DFT results

According to r2SCAN's bands fitted to HSE06's (with spin-orbit coupling), Sc2UO6 (space group P4_2/mnm) has a band-gap energy of the bands employed, from HSE06 with spin-orbit coupling (SOC) of 3.67 eV. At the r2SCAN's bands fitted to HSE06's (with spin-orbit coupling) level, Rb2Sn2O3 (space group R-3m) shows a band-gap energy of the bands employed, from HSE06 with spin-orbit coupling (SOC) of 1.65 eV. According to r2SCAN's bands fitted to HSE06's (with spin-orbit coupling), Ag2CdSiTe4 (space group I-42m) has a band-gap energy of the bands employed, from HSE06 with spin-orbit coupling (SOC) of 0.90 eV. According to r2SCAN's bands fitted to HSE06's (with spin-orbit coupling), BaZnO2 (space group P3_121) has a band-gap energy of the bands employed, from HSE06 with spin-orbit coupling (SOC) of 3.94 eV. At the r2SCAN's bands fitted to HSE06's (with spin-orbit coupling) level, Be2Ge2AsP3 (space group C2) shows a band-gap energy of the bands employed, from HSE06 with spin-orbit coupling (SOC) of 1.42 eV. According to r2SCAN's bands fitted to HSE06's (with spin-orbit coupling), spinel CuAl5S8 has a band-gap energy of the bands employed, from HSE06 with spin-orbit coupling (SOC) of 2.48 eV. According to r2SCAN's bands fitted to HSE06's (with spin-orbit coupling), Cu2MgSiS4 (space group Pmn2_1) has a band-gap energy of the bands employed, from HSE06 with spin-orbit coupling (SOC) of 3.08 eV. At the r2SCAN's bands fitted to HSE06's (with spin-orbit coupling) level, Li5InS4 (space group Pmmn) shows a band-gap energy of the bands employed, from HSE06 with spin-orbit coupling (SOC) of 4.00 eV.